DFT results

Compound; Space group; Functional; net spin moment [μ_B/atom]
Cu2CdZrTe4; P-42m; HSEsol; 0.00